DFT-PBEsol gives ordered Ga₀.₅Sc₀.₅N (P6̄m2, #187) a cell volume per atom of 12.1 Å^3/atom.